According to PBEsol on HSE06 bands+SOC, wurtzite GaP (P63mc) (-1.5% biaxial strain in the (11-20) plane) has an electron mobility at 300 K (mean over directions) of 293.7 cm²/(V s), an electron mobility at 300 K (in the strained plane, on average) of 106.8 cm²/(V s), an electron mobility at 300 K (normal to the strained plane) of 667.5 cm²/(V s), a hole mobility at 300 K (mean over directions) of 422.4 cm²/(V s), a hole mobility at 300 K (in the strained plane, on average) of 521.7 cm²/(V s) and a hole mobility at 300 K (normal to the strained plane) of 223.9 cm²/(V s). As measured, unstrained GaP (F-43m) has an electron mobility of 160 cm²/(V s) (low-field). As measured, unstrained GaP (zincblende, F-43m) has a hole mobility of 150 cm²/(V s) (300 K).
According to HSE06, Ga2TeS (R3m) has a calculated band gap of 0.0 eV.
At the SevenNet-0+D3(BJ) (machine-learned potential) level, orthorhombic SrCaCdAsP (Cmc2$_1$) shows an elastic Debye temperature of 247.0 K.
According to GGA-PBEsol, cubic RuCoGaGe (F-43m) has a resistivity at 300 K of 17 μΩ cm.